{"formula": "Cs2Sn2Br2Cl3I", "sg": "Amm2, #38", "xc": "r²SCAN", "remark": "doubtful: the cell and its end members may not have kept one structure", "energy of mixing from Cs2Sn2Cl5I and Cs2Sn2Br5I in the Amm2 structure [meV/atom]": -3.755}